| formula | space group | system | method | remark | result |
|---|---|---|---|---|---|
| niobium monocarbide | Fm-3m | vacancy-mediated migration of beryllium, replacing carbon, with a carbon-site vacancy as its partner | PBEsol on r2SCAN geometries | not checked against measurements; the ideal crystal is unstable in this method; sensitive to the numerical settings; activation energies built on it missed their lab check | migration barrier (in all three dimensions) 2.36 eV; top of the highest hop in which the guest moves (above the lowest guest-vacancy pair) 2.13 eV |
| Ge vacancy near the SiO2/Si0.5Ge0.5(001) interface (Si0.5Ge0.5 strained to Si) | - | 6.2 Å from interface 2 on the Si0.5Ge0.5 side, at a site with 2 Ge and 2 Si nearest neighbours | r2SCAN | one site in one model; one charge is only metastable; not converged with the cell's size; the same calculation in HSE06 missed its lab check | transition level above valence band of Si0.5Ge0.5 (+1/0) -0.39 eV; transition level above valence band of Si0.5Ge0.5 (0/-1) -0.02 eV |
| monoclinic (P21/c) ZrO2 with Ho on 12.5% of the cation sites and compensating vacancies on 3.12% of the O sites | - | stress-free, one quasi-random Zr28Ho4O62 cell | LDA | not checked against measurements; a more distorted form of the stress-free polar phase is lower | energy relative to the polar Pca21 phase -31.5 meV per formula unit |
| rutile-structured SnO2 (110) surface without adsorbates | - | etch step CCl4(g) → CCl3 (near the surface, with no covalent bond to it) + Cl (on 1 Sn), where the CCl3 is held as a cation (CCl4 breaking its C-Cl bond), computational cell spanning 1.29 nm² in the surface plane | r2SCAN+rVV10 | sensitive to the slab's thickness; charges from the smooth valence density | total Bader charge of the atoms that came from the gas (at the transition state) 0.16 e |
| surface-hydroxylated alpha-Al2O3(0001) with bridged OH groups at an areal density of 15.3 nm⁻² | - | ordered monolayer of the aminosilane C15H33NSi (O-H* + R-SiMe2(NMe2) → O-SiMe2R* + HNMe2, R = undec-10-enyl), 2-molecule cell, 3.41 molecules/nm² | rev-vdW-DF2 | not checked against measurements | reaction energy per molecule (from the uncoated surface and the gas, negative if favourable) -0.08 eV; reaction energy per area (from the uncoated surface and the gas, negative if favourable) -0.3 eV/nm² |
| fluorinated monoclinic ZrO2(-111), with 18.0 F per nm² | - | reaction ZrI3* + F* + HI(g) → ZrI4* + HF(g) at a top Zr atom (originally bonded to 6 F; already out on the surface, 6.4 Å from its lattice site), in a rebuilt form of the surface, 1.33 nm² cell | rev-vdW-DF2//r2SCAN+rVV10 | not checked against measurements; a state may be metastable; includes a rearrangement of the surface; the surface has many rebuilt forms, and lower ones may exist; the surface is metastable, as it has a lower form | reaction energy of the ligand's uptake 0.50 eV |
| reaction Cu(hfac)(vtms)* → Cu(CF3C(O)CC(CF3)O)(vtms)* + H* on Al-terminated θ-CuAl2(001) precovered with 21.9 Cu per nm² | - | 1.83 nm² cell, hfac: hexafluoroacetylacetonate, vtms: vinyltrimethylsilane, SiC5H12 | harmonic transition-state theory on r2SCAN+rVV10//rev-vdW-DF2 | the same calculation in rev-vdW-DF2 missed its lab check on clean surfaces' barriers; the surface itself rearranges; the layer rearranges into a lower form than its reference; it may split as it lands; counts from the reactant's rearranged layer; the top may be too high, as its layer is in a higher form than the reactant's; the layer is metastable; may be too fast, as any rise to the separated fragments isn't counted | log10 of the forward rate constant in s⁻¹ (200 °C) -4.6; log10 of the forward rate constant in s⁻¹ (300 °C) -1.6; log10 of the forward rate constant in s⁻¹ (400 °C) 0.6 |
| amorphous In-Zn oxide (In:Zn = 5:1) | - | In atom (bonded to 5 O; 2.00 Å from the defect) at an O vacancy (charge 0; the missing O was bonded to 3 In; nearest metals In at 1.6 Å, In at 1.7 Å, In at 2.0 Å and In at 3.8 Å) | HSE06 on r2SCAN geometries | such values missed their lab check, which had only other elements; a learned potential made the glass | quadrupole coupling C_Q of ¹¹⁵In -116 MHz |